Calculated properties

## AgInMg2Te4 (102) surface (space group I-42m, #121)
r²SCAN results
surface formation energy: 0.35 J m-2

## BiMg2O6P (space group Cmcm, #63)
r²SCAN results
elastic shear modulus: 50 GPa
E-modulus: 127 GPa

## LaRuGe (space group P4/nmm)
r²SCAN results
smallest principal value of the phonon-limited resistivity tensor at 300 K: 54.53 micro-ohm cm

## O4Sc2Zn spinel (311) surface
r2SCAN+rVV10 results
surface formation energy: 1.65 J m-2

## 211 MAX phase AlCTa2
r2SCAN, from the optical spectrum results
free-carrier plasma frequency ω_p: 5.00 eV

## AsGeW (space group C2/m, #12)
r²SCAN results
fully quasi-harmonic mean linear thermal expansivity at T = 300 K computed with r2SCAN: 6.7 10⁻⁶/K
r²SCAN fraction of the positive part of CTE(300 K) compensated by modes with γ_i < 0: 0.00 %

## N2TaTi (space group P4/mmm, #123)
r²SCAN results
calculated density: 10.56 g/cc
formation energy ΔE_cp relative to the most competing phases: 154 meV per atom
energy of cohesion: 7.05 eV atom⁻¹
total DOS at the Fermi energy: 0.42 per eV per atom

## Ti2TaCo (space group Fm-3m)
r2SCAN+rVV10 results
spin polarization of the current (negative for minority spin): -28 %
v_F (rms): 3.41 10⁵ m/s
smallest principal plasma frequency: 4.75 eV
electron mean free path–resistivity product λρ_0: 8.0 10⁻¹⁶ Ω m²
best-axis ρλ product: 8.0 10⁻¹⁶ Ω m²
resistivity scaling figure of merit ρ_0 × λ (worst axis): 8.0 10⁻¹⁶ Ω m²